Calculated properties

C on Si's site near the interface of nitrided SiO2 on the polar faces of 4H-SiC, 1.9 Å inside amorphous SiO2 from interface 2 between nitrided SiO2 and the (000-1) C face of 4H-SiC, 4-fold O-coordinated site by HISS (remark: one site in one model; includes a wider rearrangement of the stack; its rebonding leaves an atom further out short of a bond; involves a charge that breaks a bond of the interface's own; not converged with the cell's size; the same calculation in HSE06 missed its lab check) → effective correlation energy U (charge 0) 1.23 eV, effective correlation energy U (charge -1) 0.42 eV